Calculated properties

compound; method; valence offset (film less substrate) [eV]; conduction offset (film less substrate) [eV]; experiment
cubic ZnS(110)/Si(110) interface; r²SCAN+rVV10 with HSE06 band edges; -1.61; 0.676; the interface of Si with ZnS: valence band offset = 1.7 eV (in size, (001) face, Si(001) substrate)
HgI₂(001)/AlF₃(01-12) interface; r²SCAN+rVV10 with HSE06 band edges; 7.18; -1.79; -